Task: estimate the PBEsol result for Mn6N [P-31m] (biaxial ε∥ = +1.6%, (0001) plane).
Answer: lowest optical phonon at the zone centre (negative if imaginary) 184.1 cm⁻¹

Task: estimate the SCAN result for Zn6Ag2B [Fm-3m] (remark: doubtful: it includes the strain energy of another functional's geometry).
Answer: formation energy 0.22 eV/atom

Task: estimate the PET-OMat-S (machine-learned potential) result for TaNi6Ga [P-6m2] (remark: without LO-TO splitting).
Answer: highest zone-center phonon 274 cm-1

Task: estimate the G0W0+BSE result for α-cristobalite SiO2 [P41212] (biaxial ε∥ = +1%, (001) plane).
Answer: binding energy of the lowest direct exciton 1.321 eV and refractive index at 589 nm with excitons 1.464
Measurements on unstrained SiO2 (α-cristobalite, P41212) find a refractive index of 1.484 (at 589.2 nm). Measurements on unstrained SiO2 (α-quartz, P3121) find an exciton binding energy of 0.6 eV (single crystal, approximate, absorption edge minus first exciton peak).

Task: estimate the r²SCAN result for GaAl2P2As [I-4m2] (biaxial ε∥ = +3%, (001) plane).
Answer: theoretical smallest direct gap 1.583 eV

Q: What does PBEsol give for In4NAs2Bi [P3m1]?
A: The volume is 26.7 Å³/atom.

Q: What does Stillinger-Weber (force field) give for Cd2Hg2SeTe3 [R3m]?
A: The shear modulus (Hill average) is 18.69 GPa, the Young's modulus (Hill average) is 49.26 GPa, the elastic constant C11 is 72.13 GPa, the elastic constant C12 is 32.38 GPa, the elastic constant C13 is 30.12 GPa and the elastic constant C33 is 75.52 GPa.

Q: What does evGW@r2SCAN give for Zr3SSe5 [P3m1] (at a pressure of 4 GPa)?
A: The theoretical smallest direct gap is 1.520 eV.

Q: What does LDA give for Pb2Bi2STe4 [R3m]?
A: The theoretical smallest direct gap is 0.379 eV.

Q: What does HSE12s give for W2Al [I4/mcm]?
A: The bulk modulus is 264 GPa.

Q: What does r²SCAN give for Zr2Pt2PbSn [R3m]?
A: The volume is 22.1 Å³/atom.

Q: What does PBEsol give for Sr2Mg2Pd2Sn3Ge [C2]?
A: The theoretical band gap is 0.00 eV.

Q: What does PBEsol give for CuGeSbTe [R3m] (+1.2% shear deformation between [0001] and [11-20])?
A: The lowest optical phonon at the zone centre (negative if imaginary) is 38.77 cm⁻¹.

Task: estimate the HSE06 result for InAl4Sb3As2 [I-4m2].
Answer: electron effective mass 0.15 m_e

Q: What does HISS give for Y2CoNiB2N2 [P-4m2]?
A: The density of states within about 0.2 eV of the Fermi level is 0.301 states/eV per atom.

Q: What does PBEsol give for CuAl7 [Pmmm] (on the lattice of AgAl7)?
A: The electron-phonon coupling constant λ is 0.562 and the electrons' mean free path at 300 K is 11.79 nm.

Task: estimate the DD-RSH-CAM result for In4SnO8 [C2/m] (ε_[001] = -1.6%, uniaxial).
Answer: theoretical band gap 4.11 eV

Q: What does EV93 give for stannite Cu2ZnSnS4 (ε_[100] = +3%, uniaxial)?
A: The theoretical band gap is 0.33 eV.

Task: estimate the LDA result for Ni2AuGa [P4/mmm].
Answer: mean Fermi velocity 2.294 10⁵ m/s

Task: estimate the r²SCAN result for VPd2Pt [P4/mmm] (biaxial ε∥ = -1.6%, (100) plane).
Answer: volume 14.4 Å³/atom

Q: What does HSE06 give for TiAl7 [Fm-3m] (remark: doubtful: it includes the strain energy of another functional's geometry)?
A: The formation energy is -0.14 eV/atom.

Q: What does r²SCAN give for InCrO2 [R-3m]?
A: The volume is 12.7 Å³/atom.

Task: estimate the r²SCAN result for InAl3P2Sb2 [Amm2].
Answer: formation energy -0.37 eV/atom

Q: What does PET-OMAD-S (machine-learned potential) give for Ga3AlBSb5 [Imm2]?
A: The shear modulus (Hill average) is 31.41 GPa, the Young's modulus (Hill average) is 79.51 GPa, the Poisson's ratio (Hill average) is 0.266, the Vickers hardness (empirical estimate) is 4.742 GPa, the longitudinal speed of sound in a polycrystal is 4.263 km/s and the transverse speed of sound in a polycrystal is 2.408 km/s.